Calculations on monoclinic ordered GaS$_{0.25}$Se$_{0.75}$ (Cm, monoclinic) with PET-OMat-S+D3(BJ) (machine-learned potential) yield a volume per atom of 24 Å³ per atom. Calculations on trigonal SnC$_{3}$Si$_{20}$ (P3m1, trigonal) with MACE-MPA-0 (machine-learned potential) yield a volume per atom of 18 Å³ per atom.